DFT results

MAX-phase Zr$_{2}$InN | r2SCAN | resistivity ρ at 300 K: 30.9 micro-ohm cm
KScTe$_{2}$ (R$\bar{3}$m) | PBEsol (remark: without LO-TO splitting) | highest optical phonon frequency at Γ: 238 cm^-1
CaPdAg4 (F-43m) | HSE06 | density of states N(E) averaged over approximately E$_{F}$ ± 0.2 eV: 0.246 states/eV per atom
CuAuGaBO$_{4}$ (I$\bar{4}$) | MACE-MPA-0 (machine-learned potential) | formation energy: -1.28 eV atom⁻¹
Mg$_{2}$C$_{3}$ (C2/m), +3% biaxial strain parallel to (100) | WC | theoretical E$_{g}$^dir: 1.875 eV
tausonite (SrTiO$_{3}$), sheared by +2.25% between the [110] and [001] axes | r2SCAN | average nearest-neighbour interatomic distance: 2.111 Å | d$_{min}$(Ti–first shell): 1.954 Å | maximum distance from Ti to its first-shell neighbors: 1.954 Å
Hf$_{2}$TiSeS$_{5}$ (Cm) | rVV10 | volume per atom: 22.3 Å³ per atom
TiNbCN (I$\bar{4}$m2) | r2SCAN | unit-cell edge length a: 4.367 Å | c-axis lattice parameter: 8.734 Å | mass per unit volume: 6.652 g/cm^3 | average nearest-neighbour interatomic distance: 2.151 Å
TiC (P$\bar{6}$m2) | r2SCAN | mass per unit volume: 4.624 g/cm^3 | average nearest-neighbour interatomic distance: 2.210 Å | unit-cell edge length a: 3.040 Å | c-axis lattice parameter: 2.686 Å | Ti-site bond length averaged over the 6 nearest neighbours: 2.210 Å [measured: TiC (Fm-3m): density 4.9 g/cm³ (whisker)]
ordered Ga$_{0.5}$Al$_{0.5}$N (P4/nmm) | SCAN0 | theoretical E$_{g}$: 4.51 eV
MgAg$_{2}$SiS$_{4}$ (Pmn2$_{1}$) | HSE06 | theoretical E$_{g}$: 2.85 eV
ScAgSe$_{2}$ (C2/m) | PET-OMat-S+D3(BJ) (machine-learned potential) | B$_{0}$: 52 GPa